Formula  Space group  Functional  Result
Ce$_3$EuO$_4$Cl$_4$  Pmm2, no. 25  r²SCAN+U  average volume per atom 18.7 A^3/atom
RbCdMnBr$_5$ (rubidium cadmium manganese bromide)  C2/c, no. 15  r²SCAN+U+rVV10 shifted to the HSE06 gap  index of refraction at 11° to the a-axis for a wavelength of 589 nm 1.85; index of refraction for b-polarized light (589 nm) 1.87; refractive index (589 nm, 11° from c) 1.90
K$_2$Ag$_2$NiCl$_6$ (potassium silver nickel chloride)  C2/m, no. 12  r²SCAN+U+rVV10 shifted to the HSE06 gap  long-wavelength refractive index 1.69; high-frequency dielectric constant 2.86; refractive index at 589 nm 1.72; long-wavelength birefringence 0.057; birefringence (λ = 589 nm) 0.061; V-number 36
CuScS$_2$ (copper scandium sulfide)  C2/m, no. 12  r2SCAN meta-GGA  Bader partial charge averaged over Cu sites 0.52 e; Bader partial charge averaged over Sc sites 1.84 e; Bader partial charge averaged over S sites -1.18 e
Tl$_3$LaSc$_2$Te$_6$ (thallium lanthanum scandium telluride)  C2/m, no. 12  r²SCAN+rVV10  Bader partial charge averaged over Tl sites 0.49 e; Bader partial charge averaged over La sites 1.71 e; Bader partial charge averaged over Sc sites 1.70 e; Bader partial charge averaged over Te sites -1.09 e
La-Rh-Zn compound La$_5$RhZn$_4$  P4/mmm, no. 123  r2SCAN meta-GGA  Zn 3d electron count per atom (filled states) 9.9; occupied Zn 3d band center relative to the Fermi level -7.18 eV
C12H16Br2O2  P-1  r²SCAN+rVV10  computed smallest valence-to-conduction band separation at the same k-point 2.84 eV
In-Ga compound In$_3$Ga$_4$  I4/mmm, no. 139  r2SCAN meta-GGA  plasma frequency 9.76 eV; root-mean-square Fermi velocity 14.1 ×10⁵ m/s; electrical resistivity times electron MFP 7.65 ×10⁻¹⁶ Ω m²; lowest Drude plasma frequency 8.37 eV; maximum plasma frequency 10.38 eV; resistivity × MFP along the best axis 6.84 ×10⁻¹⁶ Ω m²
Lu-Pd-Cu-Cd compound LuPdCuCd  F$\bar{4}$3m, no. 216  r2SCAN meta-GGA  D(E$_F$) 0.47 per eV per atom
Pd4CuAg  P4/mmm  r2SCAN meta-GGA  mean Pd Bader volume 15.5 Å³; mean Cu Bader volume 10.9 Å³; mean Ag Bader volume 15.4 Å³
Zr$_2$At$_3$Br$_3$  P$\bar{6}$2m, no. 189  r²SCAN+rVV10  energy separation ΔE to the next valence band 1.93 eV
V$_4$O$_5$F$_7$  P1, no. 1  r²SCAN+U  Bader partial charge averaged over V sites 2.33 e; Bader partial charge averaged over O sites -0.87 e; Bader partial charge averaged over F sites -0.71 e
NaCaAcBr$_6$ (sodium calcium actinium bromide)  P$\bar{3}$1c, no. 163  r²SCAN+rVV10  Br quadrupolar coupling constant C$_Q$ (absolute value) 65.7 MHz; frequency of the uppermost Br NQR line 33.7 MHz
CsCl-type PrMg  -  r2SCAN meta-GGA  λ at the reflectance dip 400 nm; reflectivity at the dip 51 %
Cu2HfSe3  P21/m  r²SCAN+rVV10  effective mass of holes in the b direction 0.30 m_e; hole effective mass m$_h$* at 2° from [100] 32 m_e; effective hole mass along a direction tilted 2° from the normal to the a–b plane 37 m_e
PdPt3S4  P42/m  r²SCAN shifted to the HSE06 gap  refractive index for 589 nm light polarised normal to the c axis 4.41; n (E ∥ c, λ = 589 nm) 5.04